Simulation summary

Compound; Space group; System; Method; Remark; Result
CdCo₂F₆(101̄0) surface; P3̄1m; 17.9 Å thick; HSEsol; -; largest single-site spin moment (m_max) 2.733 Bohr magnetons
nickel tungsten oxide (NiWO₄); P2₁/c; (001) surface plane, 5.0 Å thick; PBEsol+U; -; largest single-site spin moment (m_max) 1.721 Bohr magnetons
AsNiO₄; I4₁md; -; HISS; -; largest single-site spin moment (m_max) 1.079 Bohr magnetons
Mg₄MnSTe₄(100) surface; I4̄; 14.7 Å thick; DFT-PBEsol; -; largest single-site spin moment (m_max) 4.257 Bohr magnetons
InVO4; -; (001) film, about 7 Å thick, with S for the outermost O; DFT-PBEsol; doubtful; largest single-site spin moment (m_max) 0.746 Bohr magnetons
S₄Se₄U₃Zr; Pm; -; DFT-r2SCAN; -; "largest single-site spin moment (m_max) 1.919 Bohr magnetons; excess enthalpy over a mechanical mixture of Pnma USSe and Pnma ZrSSe 22.28 meV/atom"
Br₆CdMn₂; P3̄1m; 2D form, 2L; HISS; -; largest single-site spin moment (m_max) 4.696 Bohr magnetons
O₄TiV(010) surface; Imm2; 7.5 Å thick; DFT-HSE06; -; largest single-site spin moment (m_max) 0.836 Bohr magnetons
LN-type zinc metatitanate; -; Re atom occupying a Ti lattice site, sublattice concentration 1/8; vdW-DF2; doubtful: differences from other cells or methods may come from unequal k-meshes, smearings or other settings; largest single-site spin moment (m_max) 2.153 Bohr magnetons
Cr₄S₈Sn(001) surface; F4̄3m; 10.0 Å thick; HSEsol; -; largest single-site spin moment (m_max) 2.987 Bohr magnetons
N₂Si; Pa3̄; Ru atom occupying a Si lattice site, sublattice concentration 1/16; DFT-r2SCAN; doubtful; largest single-site spin moment (m_max) 1.205 Bohr magnetons
Ba₃IrO₇(100) surface; P4/mbm; 3.9 Å thick; DFT-HSE06; -; largest single-site spin moment (m_max) 0.446 Bohr magnetons
RbMgCrF6; P312; (11-20) surface, 5.2 Å film; PBEsol+U; -; largest single-site spin moment (m_max) 2.808 Bohr magnetons
H₆KMnNa; F4̄3m; -; mTASK; -; largest single-site spin moment (m_max) 3.495 Bohr magnetons
MnSnTe₄Tl₂; I4̄2m; -; DFT-PBEsol; not the ground state; largest single-site spin moment (m_max) 4.260 Bohr magnetons
Ga2BN3; Imm2; neutral N vacancy (next to 1 B), 30-atom cell; DFT-r2SCAN; -; largest single-site spin moment (m_max) 0.222 Bohr magnetons